{"formula": "Si4CGe3", "sg": "P-4m2", "case": "Va(Si)^× center (next to 4 Ge), 64-atom cell", "xc": "r²SCAN", "mean outward relaxation of the nearest neighbours around the defect [Å]": -0.331, "largest host-atom relaxation distance [Å]": 0.442}
{"formula": "Au4GeBi2", "sg": "P21/m", "xc": "WC", "average DOS within approximately ±0.4 eV of the Fermi level [states/eV per atom]": 0.390}
{"formula": "Ca5Bi3", "sg": "P63/mcm", "case": "As substituting for Bi, 1 in 12", "xc": "HSEsol", "average DOS within approximately ±0.4 eV of the Fermi level [states/eV per atom]": 0.227}
{"formula": "(0001)-oriented Fe4CoAl2 surface", "sg": "R-3m", "case": "17.3 Å film", "xc": "vdW-DF2", "average DOS within approximately ±0.2 eV of the Fermi level [states/eV per atom]": 0.944, "spin polarisation of the electronic states near the Fermi level [%]": -20.64, "largest local magnetic moment (spin contribution) [Bohr magnetons]": 2.583}
{"formula": "gamma-TeO2", "case": "Be(Te) center, 1 in 8", "xc": "r2SCAN+rVV10", "remark": "doubtful: it includes the strain energy of another functional's geometry", "substitutional energy [eV]": -1.61}
{"formula": "(11-20)-oriented CrMoCN surface", "sg": "P-3m1", "case": "5.5 Å film", "xc": "GGA-PBEsol", "surface energy σ [J/m^2]": 3.18}
{"formula": "TiSn3S4Te4", "sg": "C2/m", "case": "P substituting for S, 1 in 12", "xc": "HSE", "substitutional energy [eV]": 1.71}
{"formula": "Heusler MnCo2Si", "xc": "GGA-PBEsol", "total magnetic moment per cell [Bohr magnetons]": 40, "largest local magnetic moment (spin contribution) [Bohr magnetons]": 2.914, "expt.": "ordered moment 3.6 μB (L21, for Mn)"}
{"formula": "MoRu2Al", "sg": "P4/mmm", "xc": "r2SCAN+SOC", "remark": "doubtful: it includes the strain energy of another functional's geometry", "formation enthalpy [eV/atom]": -0.40}
{"formula": "MgCoNi2C", "sg": "P4/mmm", "xc": "HSE", "average DOS within approximately ±0.4 eV of the Fermi level [states/eV per atom]": 0.348}
{"formula": "wurtz-stannite Ag2CdSiS4", "case": "Hf(Cd) center, 1 in 4", "xc": "GGA-PBEsol", "substitutional energy [eV]": 0.54}
{"formula": "TaSiGe", "sg": "Fmm2", "xc": "HSE", "average DOS within approximately ±0.4 eV of the Fermi level [states/eV per atom]": 0.235, "energy relative to the composition-weighted average of TaGe2 and TaSi2 in their I4/mmm forms [meV atom⁻¹]": 18.95}